Simulation summary

1. AlAgCu [I4mm, no. 107]: r2SCAN ε2 at 0.5 eV excluding the intraband (Drude) term 13, ε2 at 0.75 eV excluding the intraband (Drude) term 20, ε2 at 1 eV excluding the intraband (Drude) term 37, ε2 at 1.25 eV excluding the intraband (Drude) term 35, ε2 at 1.5 eV excluding the intraband (Drude) term 17, ε2 at 2 eV excluding the intraband (Drude) term 11
2. SnPd8Te2 [C2/m, no. 12]: r2SCAN ε2 at 3 eV excluding the intraband (Drude) term 9.6, ε2 at 5 eV excluding the intraband (Drude) term 5.7